Within TASK on r²SCAN geometries, InGaZnO4:Nb (R3m) at a doping concentration of 7.7×10²⁰ cm⁻³ (6.25% of Ga replaced) (crystal with separate Ga and Zn layers, neutral dopants in a periodic supercell, undoped r2SCAN lattice parameters, C_s site symmetry, without SOC) (remark: not checked against measurements; another form is close in energy, and other methods may prefer it) is found to have a mean energy of the lowest minority-spin Nb d level in the conduction band (above the valence band edge) of 4.75 eV, a bottom of the lowest minority-spin Nb d level in the conduction band (above the valence band edge) of 4.65 eV, a top of the lowest minority-spin Nb d level in the conduction band (above the valence band edge) of 4.84 eV, a filling of the lowest minority-spin Nb d level in the conduction band of 0.0 % and a share on Nb of the lowest minority-spin Nb d level in the conduction band of 66 %.